Calculated properties

MgZn5O6 (space group P3m1, #156)
functional: SevenNet-l3i5 (machine-learned potential)
formation energy: -1.64 eV per atom

InAlN2 (space group P3m1, #156), -3% axial strain in the [0001] direction
functional: PBEsol
volume: 12.7 Å³ per atom

SrBaHf2O6 (space group Fm-3m)
functional: LDA
remark: doubtful: it includes the strain energy of another functional's geometry
formation energy: -3.67 eV per atom

TaMnRhAl (space group F-43m, #216)
functional: GW (G0W0@LDA)
theoretical band gap: 0.23 eV

CdCuF3 (space group P2/m, #10)
functional: PBE
mean electron effective mass: 0.83 electron masses

chalcopyrite NaPN2 (space group I-42d), -1.6% biaxial strain in the (001) plane
functional: PBE
remark: doubtful
hole mass (harmonic mean over directions): 1.855 m_e

PbSnBi2 (space group R3m, #160), at 2 gigapascals
functional: LDA
lattice constant a: 4.205 Å
density: 10.32 g/cm³
mean distance to the nearest neighbour: 3.089 Å
shortest distance from Bi to its first shell of neighbours: 3.077 Å
longest distance from Bi to its first shell of neighbours: 3.184 Å
change in volume: -3.709 %

CdGeSb2Te5 (space group P3m1), -2% biaxial strain in the (0001) plane
functional: rev-vdW-DF2
volume: 29.8 Å³ per atom

W3N8 (space group Cmmm)
functional: PBE
lattice constant a: 6.667 Å
lattice constant b: 10.41 Å
lattice constant c: 3.903 Å
density: 8.138 g/cm³
mean distance to the nearest neighbour: 1.967 Å
shortest distance from W to its first shell of neighbours: 1.951 Å

BiSe (bismuth monoselenide) (space group P63/mmc, #194)
functional: PBE+D3(BJ)
bulk modulus: 61 GPa

PdTe2 (palladium ditelluride) (space group Pa-3, #205), at 3 gigapascals
functional: MACE-MPA-0 (machine-learned potential)
remark: without LO-TO splitting
highest zone-center phonon frequency: 156 cm⁻¹

gamma-copper(I) iodide (space group F-43m, #216)
functional: PBEsol
theoretical band gap: 0.95 eV
expt.: band gap = 3.0 eV